{"formula": "Al₂O₃ with an amorphous structure", "case": "reaction Al-O + NH3 → Al-NH2 + H-O of one molecule with one Al-O bond, mean over 3 typical bonds", "xc": "r2SCAN on r2SCAN+rVV10 geometries", "remark": "barely checked against measurements; a learned potential made the glass; probably about 0.2 eV too low, to judge by coupled cluster on molecules; the search is unsure in glasses with a metal; at some sites the attacked bond doesn't fully break; at some sites a higher saddle may lie on the way", "reaction barrier measured from the free molecule and the empty glass [eV]": 2.72}
{"formula": "amorphous SiO2 with 4.1 OH per nm²", "case": "reaction [C2H3O2]* + Hf(MeCp)2Me2 → Me* + [C2H3O2]Hf(MeCp)2Me (Hf(MeCp)2Me2 = dimethylbis(methylcyclopentadienyl)hafnium) at a full inhibitor layer of acetic acid (bound by AcOH + OH* → C2H3O2* + H2O; 3.4 per nm²), less one molecule per cell,, 1.45 nm² cell", "xc": "optB88-vdW//r2SCAN+rVV10", "remark": "not checked against measurements; from a constrained structure, not a true saddle; one patch of a glass that a learned potential made; the slab has a lower form", "energy of the transition state with respect to the separated reactants [eV]": 0.20, "ETS − EIS, with the adsorbed state as initial state (IS) [eV]": 1.22}